Simulation summary

thermal ALD of NiSi2 on Si-terminated NiSi2(111) from NiCp2, then SiH3N(CH3)2, doses: 10 Pa for 2 s then 100 Pa for 10 s, with 5 s purges by a mean-field microkinetic model on rev-vdW-DF2 (worse than guessing on published processes) (remark: this model missed its lab check; growth from the precursor alone may be false; the model has no sink for the precursor's carbon, so any that stays limits growth; the precursor may go on decomposing, so the real window may end far lower; the window has gaps; a dose's limit may be the assumed depth at some temperatures) → lower limit of the ALD temperature window (scanned from 50 to 400 °C) 75 °C
prereaction complex for gas-phase formation of W(OOH)Br4 and HBr from WBr5 and H2O2 by protonolysis, doublet state by ωB97X-D3(BJ) → W-Br internuclear distance for the bond broken in going from reactants to products 2.48 Å, MBO of the W–Br bond that breaks in the reaction 1.00, H-O internuclear distance for the bond broken in going from reactants to products 0.98 Å, MBO of the H–O bond that breaks in the reaction 0.93, r_W–O (bond formed during the reaction) 2.33 Å, Mayer bond order (MBO) of the W–O bond created during the reaction 0.37
HF-treated Si(111) (starting termination of one H per top Si, uptake of 0.9 HF per nm²), recoil ejection of H from the surface, kick along the outward normal to the H atom, which has 1 H-Si bond to the surface and lies 0.69 Å below the highest atom, 1.15 nm² cell at 0 K by PBEsol on r2SCAN geometries (remark: the same calculation in r2SCAN missed its lab check on differences between elements' cohesive energies) → single-point removal energy of neutral H with no geometry optimization 3.48 eV
adsorbed TiF$_4$ on the Al-terminated γ-phase TiAl(110) slab with a preadsorbed H coverage of 8.8 nm⁻², 1.37 nm² cell by rev-vdW-DF2 → minimum Ti-Ti bond length between adsorbate and surface 2.73 Å, shortest adsorbate-to-substrate Ti–Al bond distance 2.76 Å, shortest adsorbate-to-substrate F–Al bond distance 1.84 Å, longest Ti-F bond length in the adsorbate 2.01 Å
the second transition state in the aqueous cleavage of the In-P bond of In(OH)2(H2O)-PH2 (a cluster model of InP) by acid hydrolysis with H3O⁺, 2 further explicit waters, etchant at 1 mol/L, hydrolysis; at this point: In-P breaks by ωB97M-V/SMD//B3LYP-D4 → Wiberg bond index of the In–P bond to the leaving group 0.12, net atomic charge of the indium centre from intrinsic atomic orbitals 1.60 e, intrinsic atomic orbital (IAO) charge of the departing phosphorus 0.07 e
the reaction CH3NC(CH3)(O)NCH3* → Me-amd* + O* on Co(0001), Me-amd: N,N'-dimethylacetamidinate by r2SCAN+rVV10//rev-vdW-DF2 (remark: the same calculation in rev-vdW-DF2 missed its lab check; the top lies below the separated reactants or products) → transition-state energy relative to the adsorbed reactant -0.25 eV
α-cristobalite SiO2(101) with 4.9 single silanols per nm², band of the O-H stretch of OH bonded to Si (the higher in wavenumber of 2 such; one mode per cell) at the reacting site after the step O-SiMe3* + Si2Cl6 → O-Si(SiCl3)Cl2* + SiMe3Cl (earlier: SiMe3(NMe2) binds at O-H and loses NMe2 as HNMe2; SiCl3 = trichlorosilyl), 1.6 nm² cell by rev-vdW-DF2 (remark: such values missed their lab check in r2SCAN+rVV10; the product may have lower forms) → ω$_{harm}$ 3710 cm^-1
4H-SiC, phosphorus-hydrogen pair (P$_\text{C}$–H$_\text{i}$), on the quasi-cubic site of C, net spin 0 μB at charge +2 and 1 μB at charge +1, in a metastable form at charge +1 by HISS (remark: one charge is never the lowest (negative U); it has rearranged away from the named sites; the pair isn't bound at some charges; from an extrapolated curve; such barriers missed their lab check, and real ones can be far lower) → electron capture barrier E$_b$ (classical, CCD, initial charge state q = +2) 0.01 eV, Marcus activation energy for electron capture by the defect in charge state +2 0.00 eV
Si0.5Ge0.5(100)-(2×1), with one Cl on each dimer atom, C atom (in C6H16NSi; bonded to H, N and 2 C; one of 2 alike) of reacted SiH3(NiPr2) (split into C6H16ClNSi (with Cl from the slab, with no bond to the surface) and H (on Ge)), coverage 0.82 per nm² by r2SCAN ΔSCF on r2SCAN+rVV10 geometries (remark: not checked against measurements; one random arrangement of the alloy; other products may be lower) → core-level C 1s binding-energy shift (relative to C bonded to H, N and 2 C in gaseous SiH3(NiPr2)) -0.39 eV, initial-state part of the C 1s shift (relative to C bonded to H, N and 2 C in gaseous SiH3(NiPr2)) 0.57 eV, final-state (screening) part of the C 1s shift (relative to C bonded to H, N and 2 C in gaseous SiH3(NiPr2)) -0.96 eV
Zn(C$_2$H$_5$)$_2$(ads) on C$_2$H$_5$-precovered Rh(111) with a C$_2$H$_5$ areal density of 5.0 × 10^14 cm⁻², 1.01 nm² cell by optB88-vdW//rev-vdW-DF2 (remark: the same calculation in rev-vdW-DF2 missed its lab check on clean surfaces; an adsorbed state may be short-lived; only a state on top of the layer, and a chemisorbed one may have been missed) → binding energy to the surface (negative if bound) -0.73 eV
amorphous Ga-Zn mixed oxide with a molar Ga-to-Zn ratio of 2:1, O atom (bonded to 3 Ga; 3.41 Å from the defect) at interstitial H (charge -1; as H on metal; nearest metals Zn at 1.6 Å, Zn at 1.7 Å, Zn at 2.8 Å, Ga at 3.0 Å and Zn at 3.1 Å) by HSE06 on r2SCAN geometries (remark: such values missed their lab check; a learned potential made the glass; usually not the lowest form at this charge) → C_Q(¹⁷O) 5.35 MHz
In-Ga-Zn oxide (amorphous, 3:1:1 metal atomic ratio), O atom (bonded to 1 In and 2 Ga; 1.78 Å from the defect) at interstitial H (charge -1; as a hydroxyl; nearest metals Ga at 2.6 Å, Ga at 2.7 Å, In at 2.7 Å, In at 2.8 Å and In at 3.2 Å) by LAK on r2SCAN geometries (remark: such values missed their lab check; a learned potential made the glass; metals trap two of the electrons, and in HSE06 such forms are almost never as stable as charge +1; the sign means little, as η is near 1) → C_Q(¹⁷O) -3.50 MHz
Mo in #229, (210) cleavage, cut between atomic planes 0.70 Å apart by r²SCAN (remark: r2SCAN probably overstates the clean faces' magnetism) → rigid decohesion energy at an opening of 0.15 Å 0.168 J/m2, rigid decohesion energy at an opening of 0.3 Å 0.575 J/m2, rigid decohesion energy at an opening of 0.45 Å 1.121 J/m2, rigid decohesion energy at an opening of 0.6 Å 1.728 J/m2, rigid decohesion energy at an opening of 0.8 Å 2.545 J/m2, rigid decohesion energy at an opening of 1.05 Å 3.483 J/m2
the gas-phase protolysis Ti(NH2)Br3 + NH3 → Ti(NH2)2Br2 + HBr by r2SCAN-D4//ωB97X-D3(BJ) (remark: the same calculation in ωB97M-V missed its lab check on activation energies; the saddle lies below the separated products) → ΔH‡ (298 K, singlet path, vs. separated reactants) 40.9 kJ mol⁻¹
O dangling bond (backed by one Si) with added F near the interface of SiO2 on Si0.75Ge0.25(001) strained to Si, 5.4 Å into the amorphous SiO2 from interface 1 by HSE (remark: one site in one model) → net spin magnetic moment in charge state 0 0.00 Bohr magnetons, d$_{min}$ of the F atom (bond to O, q = 0) 1.419 Å, net atomic charge on the F atom from IAO population analysis, charge state 0 -0.14 e
gaseous iPrNH2, name: isopropylamine by G0W0@ωB97X-D3(BJ)//ωB97X-D3(BJ) → binding energy of the occupied level numbered 7 from the HOMO, degenerate sets counted once 16.5 eV, binding energy of the occupied level numbered 8 from the HOMO, degenerate sets counted once 16.7 eV, binding energy of the occupied level numbered 9 from the HOMO, degenerate sets counted once 19.2 eV
rearranged a-Si$_3$N$_4$ + F + NH system, recoil ejection of Si from the surface, kick along the outward normal to the Si atom, which has 4 Si-N bonds to the surface and lies 1.73 Å below the highest atom, 1.16 nm² cell at 0 K, one trajectory after a recoil of 18.44 eV by r2SCAN molecular dynamics (remark: a learned potential made the glass) → potential energy gained by the system at time 4.94 fs 3.31 eV, potential energy gained by the system at time 10.74 fs 5.21 eV, potential energy gained by the system at time 17.17 fs 7.19 eV, potential energy gained by the system at time 22.92 fs 8.77 eV, potential energy gained by the system at time 30.52 fs 10.67 eV, potential energy gained by the system at time 39.32 fs 12.21 eV
gas-phase dissociation ScCp2H → ScCp2 + H by B2GP-PLYP-D3(BJ)//ωB97X-D3(BJ) (remark: not checked against measurements) → bond dissociation energy D_0 2.92 eV
HCN* → CH* + N* on Si-terminated NbSi$_2$(10$\bar{1}$2) with 3.9 Si/nm² preadsorbed, 1.53 nm² cell by harmonic transition-state theory on rev-vdW-DF2 (remark: this method missed its lab check on clean surfaces' barriers; the search may have missed a lower arrangement of the layer) → decadic logarithm of the forward rate coefficient in s⁻¹ at 200 °C 1.9, decadic logarithm of the forward rate coefficient in s⁻¹ at 300 °C 4.0, decadic logarithm of the forward rate coefficient in s⁻¹ at 400 °C 5.4, reactive sticking coefficient at 300 °C (log10) -0.4
In-Ga-Zn oxide (amorphous, 1:4:1 metal atomic ratio), O atom (neighbours Ga at 1.83 Å (which has 4 O), Ga at 1.85 Å (4 O), In at 2.24 Å (5 O); 2.34 Å from the defect) at an O vacancy (charge +2; the missing O was bonded to 2 Ga and 1 Zn; nearest metals Ga at 2.1 Å, Ga at 2.4 Å, Ga at 2.8 Å, Ga at 3.0 Å and Zn at 3.2 Å), 1 eV broadening, energy scale calibrated to ZnO's measured peak by r2SCAN with half a core hole (remark: such values missed their lab check; a learned potential made the glass) → O K-edge onset energy (σ = 0.25 Mb) 532.48 eV, centroid energy of the O K-edge absorption spectrum between 528 and 548 eV 538.77 eV, O K-edge NEXAFS peak position (1st of 2) 534.1 eV, O K-edge absorption peak energy (2nd of 2 peaks) 537.9 eV
LaAlO$_3$ in non-crystalline form, reaction La-O + CH3OH → La-OCH3 + H-O of one molecule with one La-O bond, at one 2.37 Å bond picked for a low product, with the attacked La bonded to 6 O, and the leaving O to 4 La at angles of 96°, 115° and 138° to the bond by r2SCAN+rVV10 (remark: this method missed its lab check on reaction energies; a learned potential made the glass; other bonds change too; the search is unsure in glasses with a metal; the molecule splits at another bond first; the attacked bond doesn't fully break) → free energy change of the reaction at 25 °C with every gaseous species at 1 bar -0.67 eV, free energy change of the reaction at 400 °C with every gaseous species at 1 bar 0.10 eV, free energy change of the reaction at 900 °C with every gaseous species at 1 bar 1.09 eV
gas-phase protolysis Pt(CH3)2CpI + HI → Pt(CH3)CpI2 + CH4 by ωB97M-V//ωB97X-D3(BJ) (remark: this method missed its lab check on transition metals' reaction enthalpies) → enthalpy change from reactants to products at 298 K -96.9 kJ mol⁻¹, molar Gibbs energy change on reaction at 100 °C and a pressure of 1 bar -92.1 kJ mol⁻¹, molar Gibbs energy change on reaction at 200 °C and a pressure of 1 bar -90.4 kJ mol⁻¹, molar Gibbs energy change on reaction at 300 °C and a pressure of 1 bar -88.5 kJ mol⁻¹, molar Gibbs energy change on reaction at 400 °C and a pressure of 1 bar -86.4 kJ mol⁻¹
NbP in #109, unsupported (100) film with a thickness of 0.67 nm, made, 4 atomic layers, with 2.6 H atoms/nm² adsorbed in an ordered layer on the top face, 300 K, current along [001] by r²SCAN (remark: not checked against measurements) → Sharvin conductance per unit width 2.57 G₀/nm, ballistic conductance per unit cross-sectional area 0.297 ×10¹⁵ S/m², ballistic conductance per unit area relative to bulk 11.8, CRTA conductivity divided by the bulk value at identical τ 11.9, ballistic conductance normalised by that of the bare film for the same transport direction 1.08
amorphous Al$_2$O$_3$/bixbyite In$_2$O$_3$(001) interface with one nearby O atom replaced by N, 7.2 Å into the bixbyite In2O3 from interface 1 by HSE (remark: one site in one model; shallow levels aren't counted; the defect moves or rebonds away from this site; a more oxidized form may be more stable) → lowest-energy charge state when the Fermi level lies at the valence band edge of bixbyite In$_2$O$_3$ 5 e
OH-covered (0001) face of α-Al$_2$O$_3$ bearing 15.3 bridging OH groups per square nanometre, ordered monolayer of the aminosilane C15H33NSi (O-H* + R-SiMe2(NMe2) → O-SiMe2R* + HNMe2, R = undec-10-enyl), 2.04 molecules per nm², 2 per cell by optB88-vdW on rev-vdW-DF2 geometries (remark: this kind of calculation missed its lab check; such changes were mostly too negative) → surface-dipole contribution to the work function change on coating (vacuum-level step, no band bending) 0.53 eV
dissociation of adsorbed CH$_3$CH(CH$_3$)OH into CH$_3$CH(CH$_3$)O* and H* on Ru(0001) bearing 1.3 hexafluoroacetylacetonate per nm², 1.59 nm² cell, hfac: hexafluoroacetylacetonate by r2SCAN+rVV10//rev-vdW-DF2 (remark: the same calculation in rev-vdW-DF2 missed its lab check on clean surfaces' barriers; the barrier may be too high, as the path starts above the reactants' lowest state) → transition-state energy relative to the adsorbed reactant 1.08 eV
thermal ALD of Al3Ti on Al-terminated Al3Ti(110) from TiCpCl3, then AlCl3, then H2, doses: 10 Pa for 2 s then 100 Pa for 10 s then 100 Pa for 10 s, with 5 s purges by a mean-field microkinetic model on r2SCAN+rVV10//rev-vdW-DF2 (worse than guessing on published processes) (remark: this model missed its lab check; the model has no sink for the precursor's carbon, so any that stays limits growth; no growth of Al3Ti, with solid TiC favoured; that may be false, as this functional puts deposition too far uphill) → net growth per cycle (GPC) of Al at 300 °C 0.00 atoms/nm², net growth per cycle (GPC) of Ti at 300 °C 0.00 atoms/nm²
TaC in #225, vacancy-assisted tin migration, on C's site, paired with a vacancy of C by r²SCAN (remark: this method missed its lab check) → diffusion activation energy at constant vacancy concentration 3.07 eV
gas-phase protonolysis TS for Nb(CH$_3$)$_3$Cl$_2$ + N$_2$H$_4$ → Nb(NH$_2$NH)(CH$_3$)$_2$Cl$_2$ + CH$_4$, singlet path by ωB97X-D3(BJ) → imag. freq. (abs. value) 1446 cm^-1, Nb–H distance for the extra bond between the two reactants 2.07 Å, bond order (Mayer) of the additional Nb···H bonding interaction between the reactants 0.16, Hirshfeld group charge Q of the atoms originating from the first reactant -0.22 e
near-interface H_i at the GaAs(001)/pseudomorphic Al$_{0.25}$Ga$_{0.75}$As interface, 5.6 Å into the Al0.25Ga0.75As from interface 1, bonded to 1 As + 1 Ga at charge +1, bonded to 1 Al at charge -1 by TASK (remark: one site in one model; a metastable level in HSE06; its depth differs with its charge; the same calculation in HSE06 missed its lab check) → defect transition level (0/-1) above E$_V$ of GaAs 0.08 eV
aqueous-phase reaction of H2O with Si(SiH$_3$)(OH)$_2$-SiH$_3$ (Si cluster model) that breaks the Si-Si bond, 2 further explicit waters, in pure water, direct path with no adduct by DLPNO-CCSD(T)/CBS//B3LYP-D4 plus ωB97M-V/SMD solvation (remark: this method missed its lab check; the change with temperature is unreliable; a lower path may exist) → log10 of the per-bond transition state theory rate in s⁻¹ at 80 °C in pure H2O -5.0, log10 of the per-bond transition state theory rate in s⁻¹ at 160 °C in pure H2O -3.1
the aqueous cleavage of the Ti-O bond of Ti(OSiH3)2(OH)-OSiH3 (a cluster model of a silicate of Ti) by H2O2 (keeping its O-O bond), 3 further explicit waters, etchant at 1 mol/L, a path on which the metal first binds the new group by ωB97M-V/C-PCM//B3LYP-D4 (remark: this method missed its lab check; the metal has fewer neighbors than in many solids, so may react far more easily than its film; the metal may hold too few waters; ωB97M-V's barriers on metals are below measured ones; forms with a further bridge, which can be much lower, were left out) → largest free energy barrier at 25 °C measured from the reactants or any preceding minimum 47.6 kJ mol⁻¹, log10 of the Eyring rate constant per bond (s⁻¹) at 25 °C and 1 M etchant 4.5